crystal	system	method	remark	stable charge state at the a-InGaZnO<sub>4</sub> VBM [e]	stable charge state at the CBM of amorphous InGaZnO<sub>4</sub> [e]
complex of one oxygen vacancy and 2 chlorine atoms near the a-Al<sub>2</sub>O<sub>3</sub>/a-InGaZnO<sub>4</sub> interface	at a depth of 0.2 Å in amorphous InGaZnO<sub>4</sub> from interface 1	HISS	one site in one model; shallow levels aren't counted	2	0.00
O interstitial near the amorphous SiO<sub>2</sub>/amorphous InGaZnO<sub>4</sub> interface	2.9 Å into the amorphous InGaZnO4 from interface 2, bonded to 2 O + 1 Zn at charge +2, bonded to 1 In + 1 Si + 2 Zn at charge -2	HSE06	one site in one model; shallow levels aren't counted; includes a wider rearrangement of the stack; its depth differs with its charge	2	-2